r²SCAN+rVV10 predicts that the reaction aniline → C6H6N* + H* (by C-H scission) on pristine Mo(110) (supercell area of 1.12 nm²) (remark: this method missed its lab check on barriers) has a barrier height measured from the adsorbed state of 0.94 eV and a transition-state energy referenced to the reactants at infinite separation of -2.53 eV. rev-vdW-DF2 predicts that the loss of one H atom from adsorbed CH₃CH₂CH to the Co(0001) surface, leaving CH₃CH₂C* and H* (remark: this method missed its lab check) has a barrier height from the adsorbed reactant to the transition state of 0.07 eV.